Simulation summary

When S₈SiSn₃ (#5) is calculated with DFT-r2SCAN (remark: doubtful: it includes the strain energy of another functional's geometry), the enthalpy of mixing ΔH_mix from the I-42d end members SnS₂ and SiS₂ is -5.888 meV/atom.
We ran revPBE on SnSiS4 (I-4) and found that its enthalpy of mixing ΔH_mix from the I-42d end members SnS₂ and SiS₂ is -17.73 meV/atom.